B46C13 in P1 was studied in derived from r2SCAN and from diffusion Monte Carlo on cohesion (with LDA's fixed nodes), where its volumetric cohesive energy E_coh/V calculated with diffusion QMC equals 0.907 eV/Å³.
Within derived from r2SCAN and from diffusion Monte Carlo on cohesion (with LDA's fixed nodes), AlBO3 (aluminum orthoborate) in P2_1/c is found to have a volumetric cohesive energy E_coh/V calculated with diffusion QMC of 0.851 eV/Å³.